Simulation summary

Q: What does optB88-vdW//rev-vdW-DF2 give for the surface reaction AlH$_2$(N(CH$_3$)$_3$)(ads) → AlH$_2$(ads) + N(CH$_3$)$_3$(ads) on Al$_3$Ta(110) with Al termination (remark: this method puts whole depositions too far uphill)?
A: The energy change of the surface reaction, each species adsorbed on its own is 0.10 eV.

Task: estimate the r2SCAN molecular dynamics result for the recoil ejection of Se from the surface of monolayer MoSe$_2$ (momentum imparted along the outward normal to the topmost atom, Se, held to the surface by 3 Se-Mo bonds, 1.51 nm² surface cell at 0 K) (remark: not checked against measurements).
Answer: estimated outward kinetic energy of the ejected Se atom after a recoil of 6.272 eV 0.23 eV and estimated outward kinetic energy of the ejected Se atom after a recoil of 8.21 eV 2.28 eV

Task: estimate the HSE06 + Boltzmann transport with a constant relaxation time result for hexagonal LaRu$_3$Si$_2$ [P6/mmm, no. 191] (geometry optimized at the r²SCAN level) (remark: the same calculation in r2SCAN missed its lab check on Hall coefficients for a constant mean free path; the mean Hall coefficient's sign depends on the scattering that is assumed; so anisotropic that a polycrystal's value can lie far from the mean).
Answer: low-field Hall coefficient R$_0$ for H ∥ a at T = 295 K 5.78 ×10⁻¹⁰ m³/C, low-field ordinary Hall coefficient R$_H$ at 295 K for B ∥ c -28.6 ×10⁻¹⁰ m³/C and orientationally averaged weak-field ordinary Hall coefficient at 295 K -5.67 ×10⁻¹⁰ m³/C

Q: What does r2SCAN+rVV10 give for a slab model of the antipolar orthorhombic Pbca Hf$_{0.5}$Zr$_{0.5}$O$_2$ (100) surface (free-standing, 6 cation layers) (clean film at a biaxial strain of -3%, Hf planes alternating with Zr planes, indexed to a 10.0 × 5.2 × 5.1 Å bulk cell) (remark: not checked against measurements; it may have no barrier to the lower form; only metastable)?
A: The surface energy per unit area (mean of both faces, relative to the equally strained crystal) is 2.23 J/m^2, the energy with respect to strain-free monoclinic bulk (P21/c) is 684.8 meV per cation, the E$_{rel}$ with respect to the lowest minimum located for this film is 8 meV per cation and the abs. face-to-face vacuum-level offset is 0.02 eV.

Task: estimate the harmonic transition-state theory on r2SCAN+rVV10//rev-vdW-DF2 result for the surface step MoO$_2$Cl$_2$* + B* → MoO$_2$Cl* + BCl* on the (111) face of molybdenum (remark: the same calculation in rev-vdW-DF2 missed its lab check on barriers; the barrier may be too low, as DFT didn't follow the whole path).
Answer: log10 of the forward rate constant in s⁻¹ at 200 °C, per site at unit coverages 3.0, log10 of the forward rate constant in s⁻¹ at 300 °C, per site at unit coverages 4.7, log10 of the forward rate constant in s⁻¹ at 400 °C, per site at unit coverages 5.9 and log10 k$_b$ (s⁻¹ per site, unit coverages) at 300 °C 6.9

Task: estimate the scalar-relativistic r2SCAN result for an isolated system of one neutral carbon atom and one neutral silver atom (putative electronic ground state).
Answer: highest occupied molecular orbital energy at a separation of 1 Å -4.84 eV, highest occupied molecular orbital energy at a separation of 1.1 Å -4.95 eV, highest occupied molecular orbital energy at a separation of 1.2 Å -5.06 eV, highest occupied molecular orbital energy at a separation of 1.3 Å -5.14 eV, highest occupied molecular orbital energy at a separation of 1.4 Å -5.19 eV and highest occupied molecular orbital energy at a separation of 1.5 Å -5.21 eV

Q: What does r2SCAN ΔSCF on r2SCAN+rVV10 geometries give for a surface Si atom (bonded to 3 O, and to C of the adsorbate; 1.7 Å below the adsorbate-free surface's top heavy atom) beside reacted C2F4 (turned into C2HF4O (with OH from the slab, on Si)) on silanol-terminated SiO$_2$ (α-cristobalite, (101) face) with 4.9 single ≡Si–OH sites per nm² (surface concentration Γ = 0.61 nm⁻²) (remark: its lab check passed, but had no case like this; other products may be lower)?
A: The Si 2p3/2 core-electron binding energy (CEBE) from the adsorbate-free substrate's vacuum level on a scale anchored to one measured line is 108.42 eV, the Si 2p3/2 binding energy shift relative to the substrate peak is -0.22 eV, the ΔBE_initial(Si 2p3/2) vs. substrate peak is -0.04 eV and the final-state (screening) contribution to the Si 2p3/2 binding energy shift from the substrate line is -0.18 eV.

Q: What does LAK on r2SCAN geometries give for an O atom (neighbours Zn at 1.96 Å (which has 4 O), In at 2.19 Å (5 O), In at 2.20 Å (6 O), In at 2.23 Å (6 O); 2.37 Å from the defect) at interstitial H (charge 0; as H on metal; nearest metals Zn at 1.7 Å, In at 2.5 Å, Ga at 2.6 Å, In at 2.7 Å and In at 2.7 Å) in amorphous oxide with a metal composition of In:Ga:Zn = 2:1:1 (remark: a learned potential made the glass; this form is never the stable one in HSE06)?
A: The atomic s spin population ρ$_s$ in the PAW sphere is 0.005 electrons and the atomic p spin population (PAW sphere) is 0.168 electrons.